First-principles data

According to HSE06, the columbite-type stannic oxide (110) surface (11.0 Å thick) has an electron affinity (EA) of 5.43 eV. In the lab, SnO2 (P42/mnm) shows an electron affinity of 4.8 eV.
According to r2SCANh, Pb4CdTe3S2 (Imm2) has a theoretical energy gap of 0.88 eV.
At the mBEEF level, Zr6C5 (C2/m, No. 12) shows a density of states N(E) averaged over approximately E_F ± 0.4 eV of 0.249 states/eV per atom.
According to HSE06, a neutral Ca vacancy in Ca2Ir4ZnGe3 (P-4m2) (30-atom cell) has a density of states N(E) averaged over approximately E_F ± 0.4 eV of 0.267 states/eV per atom.